1. aqueous cleavage of the P-O bond of PO(OH)2-OSi(OH)3 (a cluster model of phosphosilicate glass) by F⁻, 3 additional explicit water molecules, 1 M etchant, associative mechanism: ωB97M-V/SMD//B3LYP-D4 (remark: this method missed its lab check) Gibbs energy of the reactant complex relative to the separated reactants (25 °C) -32.8 kJ/mol, Gibbs energy of the first transition state relative to the separated reactants (P-F forms and H transfer, 25 °C) 73.3 kJ/mol, Gibbs energy of the intermediate relative to the separated reactants (adduct, 25 °C) 59.3 kJ/mol, Gibbs energy of the second transition state relative to the separated reactants (P-O breaks and H transfer, 25 °C) 76.2 kJ/mol, Gibbs energy of the product complex relative to the separated reactants (25 °C) -32.5 kJ/mol
2. interstitial H in amorphous In-Ga-Sn-Zn oxide (In:Ga:Sn:Zn = 2:1:1:2), charge -1, with H bonded to Ga at 1.55 Å, and 2.58 Å from the nearest O: r2SCAN (remark: a learned potential made the glass; this method's wavenumbers just missed their lab check) highest harmonic wavenumber of H 1950 cm-1, Bader charge of H -0.38 e
3. amorphous SiO2 with 4.1 OH per nm², C atom (in a molecule with no bond to the surface; bonded to 3 H and C) of intact adsorbed Si(nPr)Cl3, coverage 0.69 per nm²: PBEsol ΔSCF on r2SCAN+rVV10 geometries (remark: not checked against measurements; one small patch, and a learned potential made the glass; the surface is metastable, as it has a lower form) core-level C 1s binding-energy shift (relative to C bonded to 3 H and C in gaseous Si(nPr)Cl3) -1.36 eV
4. splitting of surface-bound Mo(NH2)Cl3 into surface-bound Mo(NH)Cl3 and one hydrogen adatom on the (001) face of beta-Mo2N terminated by molybdenum and nitrogen: RPBE//rev-vdW-DF2 (remark: this method puts whole depositions too far uphill; the program warned about an electronic state) reaction energy (each species adsorbed separately) 0.11 eV
5. the gas-phase dissociation RhCl(NH2) → RhCl + NH2: PBE0-D3(BJ)//ωB97X-D3(BJ) (remark: not checked against measurements; a ground state's spin is unsure) bond dissociation energy at 0 K 2.43 eV
6. the gas-phase dissociative electron attachment e⁻ + PH2Cl → PH2⁻ + Cl: PBE0-D3(BJ)//ωB97X-D3(BJ) (remark: not checked against measurements) thermochemical threshold energy at 0 K 2.16 eV
7. amorphous oxide with a metal composition of In:Ga:Zn = 10:1:1, In atom (bonded to 5 O; 2.80 Å from the defect) at interstitial H (charge +1; as a hydroxyl; nearest metals In at 2.5 Å, In at 2.6 Å, In at 2.8 Å, In at 2.9 Å and In at 2.9 Å): r2SCAN (remark: not checked against measurements; a learned potential made the glass; the structure isn't a minimum in HSE06; includes a lasting rearrangement of the glass; without the cell's charged background, about 0.2 eV higher per unit of positive charge; with the core hole its sign may differ) initial-state In 1s binding-energy shift (relative to its element's mean in the defect-free film) 0.01 eV, initial-state In 1s binding-energy shift (relative to the same atom without the defect) 0.09 eV
8. tetragonal ZrO2:Ti (P42/nmc, Ti at 12.5% of cations), σ = 0, single SQS configuration, Zr28Ti4O64: r2SCAN+rVV10 (remark: not checked against measurements) shortest edge of the pseudocubic cell 5.049 Å, middle edge of the pseudocubic cell 5.067 Å, longest edge of the pseudocubic cell 5.235 Å
9. diamond cubic Si (Fd-3m), B on Si's site next to Ga on Si's site, charge -1, spin 1/2, about C3v symmetry, nucleus: Si with 1 B at 2.05 Å and 3 Si at 2.39 to 2.40 Å, 2.05 Å from the atom with the most spin, mean of 3 alike: DD-PBE0 on HSE06 geometries (remark: probably depends on the cell's size; rough, as it's sensitive to the k-mesh; the isotropic part lacks core polarization) isotropic ²⁹Si hyperfine coupling a 7.11 MHz, axial ²⁹Si hyperfine coupling b (A∥ = a + 2b) -1.46 MHz
10. gas-phase dissociation GeMe(NH2)2 → Ge(NH2)2 + CH3: B2GP-PLYP-D3(BJ)//ωB97X-D3(BJ) (remark: not checked against measurements) bond dissociation energy at 0 K 0.99 eV
11. ordered Ga0.125Al0.875N (Cm), O at an interstitial site, chemically ordered alloy: r2SCAN (remark: the spin is unsure; a lower state may be missing) unpaired electrons (charge +1) 1, unpaired electrons (charge 0) 0.0, unpaired electrons (charge -2) 0.0, local moment on the O atom (charge +1, in its PAW sphere) 0.09 μB
12. Si–Ge bond cleavage in Si(GeH3)3-GeH3 (a cluster model of SiGe) by HF2⁻ in aqueous solution, 3 additional explicit water molecules, 1 M etchant, associative mechanism: ωB97M-V/SMD//B3LYP-D4 (remark: this method missed its lab check) electronic energy of the product complex relative to the separated reactants -80.7 kJ/mol
13. amorphous InGaZnO4 quenched at 3 K/ps, O atom (bonded to 2 Ga and 1 Zn; 2.88 Å from the defect) at an O vacancy (charge +2; the missing O was bonded to 1 In, 1 Ga and 1 Zn; nearest metals Zn at 2.2 Å, Ga at 2.5 Å, In at 2.7 Å, Ga at 3.2 Å and In at 3.4 Å): r2SCAN (remark: such values missed their lab check; a learned potential made the glass) quadrupole coupling C_Q of ¹⁷O 4.73 MHz, field-gradient asymmetry η 0.21
14. amorphous oxide with a metal composition of In:Ga:Zn = 5:1:6, O atom (neighbours Ga at 1.85 Å (which has 4 O), In at 2.03 Å (5 O), In at 2.18 Å (5 O); 2.85 Å from the defect) at an O vacancy holding one H (charge +1; as H on metal; the missing O was bonded to 3 In; nearest metals In at 2.1 Å, In at 2.3 Å, In at 2.6 Å, In at 2.9 Å and In at 3.3 Å): LAK ΔSCF on r2SCAN geometries (remark: not checked against measurements; a learned potential made the glass; without the cell's charged background, about 0.2 eV higher per unit of positive charge) core-level O 1s binding-energy shift (relative to its element's mean in the defect-free film) 0.36 eV
15. a shorted capacitor of wurtzite Al0.67Sc0.33N (0001) between Hf-ended HfN(111) electrodes, 8 cation planes thick, ordered alloy with zigzag chains of the rarer cation, rock-salt HfN strained to fit the film, abrupt single-domain model: LDA on r2SCAN+rVV10 geometries (remark: the same calculation in HSE06 missed its lab check; a band edge is near the Fermi level in r2SCAN+rVV10, so carriers may spill into the film) electron barrier (interface that the polarization points away from) 0.48 eV, electron barrier (interface that the polarization points toward) 0.08 eV, hole barrier (interface that the polarization points away from) 2.17 eV, hole barrier (interface that the polarization points toward) 2.57 eV
16. gaseous HfCl2(OtBu), name: (tert-butoxo)dichlorohafnium: ωB97M-V//ωB97X-D3(BJ) (remark: not checked against measurements) vertical ionization energy 7.22 eV, adiabatic ionization energy 6.92 eV, vertical electron affinity 0.88 eV, adiabatic electron affinity 0.94 eV, anion vertical detachment energy 1.04 eV
17. Mo (110), bare, Mo(CO)6 adsorbed on a full inhibitor layer of benzotriazole (bound by benzotriazole → C6H5N3*; 2.0 per nm²), less one molecule per cell,, cell footprint 1.54 nm²: optB88-vdW//r2SCAN+rVV10 (remark: not checked against measurements; the adsorbed molecule has taken so much charge that it has all but reacted) molecular adsorption energy (negative if bound) -4.56 eV
18. isolated neutral Sc–Se atom pair, lowest-lying electronic state obtained: scalar-relativistic r2SCAN highest occupied orbital energy (0.25 Å apart) -4.33 eV, highest occupied orbital energy (0.3 Å apart) -3.90 eV, highest occupied orbital energy (0.35 Å apart) -3.64 eV, highest occupied orbital energy (0.4 Å apart) -4.02 eV, highest occupied orbital energy (0.45 Å apart) -4.98 eV, highest occupied orbital energy (0.5 Å apart) -4.31 eV
19. aluminium nitride, O on the N site adjacent to O on the N site, charge -2, atom: O with 3 Al at 1.74 to 1.87 Å, part of the defect: r2SCAN (remark: leaves out electrons in basins with no nucleus) Bader charge of O (ground state) -1.69 e
20. tetragonal rutile stannic oxide, Rh on the Sn site: DD-RSH-CAM zero phonon line (electron capture at charge +1) 2.61 eV, relaxation energy (electron capture at charge +1) 0.72 eV, mean phonon energy (electron capture at charge +1) 81 meV, lower bound on the Huang Rhys factor (electron capture at charge +1) 8.9, classical barrier to nonradiative capture (electron capture at charge +1) 1.24 eV, emission peak if radiative (electron capture at charge +1) 1.89 eV
21. amorphous HfO2 surface with an OH density of 6.7 nm⁻², reaction O-[C4H12NSi]* + Hf(OtBu)4 → O-Hf(OtBu)3* + [C4H12NSi]OtBu (Hf(OtBu)4 = tetrakis(tert-butoxo)hafnium) at a full inhibitor layer of bis(dimethylamino)dimethylsilane (bound by SiMe2(NMe2)2 + H* → SiC4H12N* + C2H7N; 1.7 per nm²), less one molecule per cell,, 10 Pa gas pressure, 1.19 nm² cell: transition-state theory on r2SCAN+rVV10 (remark: not checked against measurements; crowded by its periodic images; from a constrained structure, not a true saddle; one patch of a glass that a learned potential made; with estimated vibrations) log10 of the net rate per site in s⁻¹, ignoring competing reactions (150 °C) -6.1, log10 of the net rate per site in s⁻¹, ignoring competing reactions (250 °C) -6.4, log10 of the net rate per site in s⁻¹, ignoring competing reactions (350 °C) -6.5
22. amorphous Al2O3 surface with an OH density of 7.2 nm⁻², reaction O-[C3H9Si]* + MoF6 → O-MoF5* + [C3H9Si]F at a full inhibitor layer of (dimethylamino)trimethylsilane (bound by SiMe3(NMe2) + H* → SiC3H9* + C2H7N; 2.7 per nm²), 10 Pa gas pressure, 1.11 nm² cell: transition-state theory on optB88-vdW//r2SCAN+rVV10 (remark: not checked against measurements; one patch of a glass that a learned potential made; the slab has a lower form; with estimated vibrations) log10 of the net rate per site in s⁻¹, ignoring competing reactions (250 °C) -6.8, log10 of the net rate per site in s⁻¹, ignoring competing reactions (400 °C) -5.6, log10 of the net rate per site in s⁻¹, ignoring competing reactions (550 °C) -4.7
23. amorphous In-Ga-Zn oxide (In:Ga:Zn = 1:3:2), O atom (neighbours Ga at 1.85 Å (which has 4 O), Ga at 1.85 Å (3 O), Zn at 1.98 Å (4 O); 2.8 Å from the defect) at an O vacancy holding one H (charge 0; as H on metal; the missing O was bonded to 2 Ga and 1 Zn; nearest metals Ga at 1.7 Å, Zn at 2.0 Å, Ga at 2.8 Å, Ga at 3.3 Å and Ga at 3.3 Å): HSE06 on r2SCAN geometries (remark: not checked against measurements; a learned potential made the glass; it may ionize in a larger cell; this form is never the stable one in HSE06) isotropic ¹⁷O hyperfine coupling -83.0 MHz, principal ¹⁷O hyperfine value (smallest in size) -70.0 MHz, principal ¹⁷O hyperfine value (middle in size) -71.0 MHz, principal ¹⁷O hyperfine value (largest in size) -108 MHz
24. B on Te's site in free-standing monolayer 2H-MoTe2: rev-vdW-DF2 (remark: a lower bound, as the guest's own compounds aren't counted; not checked against measurements) formation energy when neutral (Mo-rich, with B from α-B) 2.15 eV, formation energy when neutral (Te-rich, with B from α-B) 2.42 eV
25. the gas-phase reaction TaF(OH)4 → TaF(OH)3 + OH: a collision-limit estimate on ωB97M(2)//PBE0-D3(BJ) (remark: not checked against measurements) log10 of an upper bound on the high-pressure rate constant in s⁻¹ (200 °C) -34.1, log10 of an upper bound on the high-pressure rate constant in s⁻¹ (300 °C) -24.7, log10 of an upper bound on the high-pressure rate constant in s⁻¹ (400 °C) -18.1
26. the reaction Al(CH3)2(Cp)* → Al(CH3)2* + (Cp)* on Al/Ir-terminated IrAl(110): rev-vdW-DF2 (remark: this method missed its lab check) activation barrier from the adsorbed reactant 0.57 eV, energy of the transition state relative to the gas-phase reactant -2.50 eV
27. HF + Y(OH)2(OYCl2(H2O))(H2O) = YFCl2(H2O) + Y(OH)3(H2O) (aqueous, left to right), 1 mol dm⁻³ in pure water, undissociated forms, no explicit solvent: LC-ωPBE-D3(BJ)/SMD//B3LYP-D4 (remark: checked against only a few measurements; the continuum hydrates HF too weakly) Gibbs energy of reaction at 25 °C -24.2 kJ/mol
28. addition reaction MoO2F2 + SiH4 → Mo(SiH3O)(OH)F2 in the gas phase: CCSD(T)//ωB97X-D3(BJ) (remark: not checked against measurements) reaction enthalpy at 298 K -1.6 kJ/mol
29. MgO (Fm-3m), interstitial H, charge -1, no free-carrier scattering, 1e20 defects/cm³: HSE06 (partly with r2SCAN force constants) + T-matrix and Boltzmann transport (remark: the same calculation in r2SCAN missed its lab check on dopants that give free carriers; the defect's scattering is probably a little low) lattice thermal conductivity at 300 K (with only the defect's force-constant change, as if it had no mass) 41.3 W/(m K)
30. calcium monosilicide (Cmcm), vacancy on the Ca sublattice: r2SCAN + defect scattering theory (remark: not checked against measurements) residual resistivity in the dilute limit (averaged over directions) 33.6 μΩ cm per at.%, residual resistivity in the dilute limit (along a) 34.7 μΩ cm per at.%, residual resistivity in the dilute limit (along b) 46.5 μΩ cm per at.%, residual resistivity in the dilute limit (along c) 19.6 μΩ cm per at.%
31. GaN (wurtzite), Sc content 4.17% of cation sites, zero stress, single Ga46Sc2N48 SQS, homogeneous polarization switching via the nonpolar h-BN-like phase: r2SCAN (remark: the same calculation in r2SCAN+rVV10 missed its lab check; real films switch at far lower fields) intrinsic coercive field from the path's steepest slope (forward) 37.6 MV/cm, intrinsic coercive field from the path's steepest slope (backward) 37.6 MV/cm
32. the aqueous oxidation of the Ge-Sn bond of GeH2(OH)-SnH3 (a cluster model of GeSn) by peracetic acid, 3 further explicit waters, etchant at 1 mol/L, one-step oxidation: ωB97M-V/SMD//B3LYP-D4 (remark: this method missed its lab check; B3LYP-D4 and ωB97M-V disagree, so the saddle may be misplaced; probably too high, as this functional overestimates saddles with a long O-O bond) Gibbs energy barrier at 25 °C (largest rise from the reactants or any minimum reached first) 123.3 kJ/mol, log10 of the Eyring rate per bond in s⁻¹ (25 °C, 1 mol/L of etchant) -8.8, log10 of the second-order Eyring rate constant per bond in L mol⁻¹ s⁻¹ (25 °C, dilute limit) -8.8